Simulation summary

According to PBEsol+D3, BaSr4O5 in C2/m (remark: doubtful) has a hole effective mass (harmonic mean over directions) of 1.284 m_e.
At the r²SCAN level, Bi2O2Se in I4/mmm shows an onset of the high-absorption region (α ≥ 10/μm) of 2.014 eV, a reflectance at 589 nm of 37.59 %, a RI at 589 nm of 4.068, an absorption index k at 589 nm of 0.625, a RI at 193 nm of 1.086 and an absorption index k at 193 nm of 2.122.
At the r²SCAN level, ordered K3Zn0.5Cd0.5H5 in I-42m (+2% (001) biaxial strain) shows a cell volume per atom of 18.4 A^3/atom.
At the GGA-PBEsol level, ordered SnS0.5Se0.5Te in C2 (C2 atomic arrangement with 50% mixed pairs) shows a cell volume per atom of 30.4 A^3/atom.
At the MACE-MPA-0+D3(BJ) (machine-learned potential) level, AgSbS2 in Pma2 shows an E_f of -0.24 eV atom⁻¹. When AgSbS2 (phase not stated) is measured, the formation enthalpy is -0.267 eV/atom (298 K, EMF).
According to r2SCAN+D3(BJ), Ti2HfS4Se2 in Cm (P = 4 GPa) has a cell volume per atom of 19.4 A^3/atom.
According to HSE, Au2CdSnS4 in I-42m has an E_f of -0.25 eV atom⁻¹.
At the r²SCAN level, ordered AlP0.625As0.375 in Amm2 (at the lattice parameters of Al8P5Sb3) shows a hole effective mass (harmonic mean over directions) of 0.302 m_e, a modulus of rigidity (Hill average) of 45.90 GPa, a Hill-averaged Young's modulus of 107.8 GPa, an isotropic Poisson ratio (VRH) of 0.174 and an aggregate compressional wave velocity V_P of 6.660 km/s.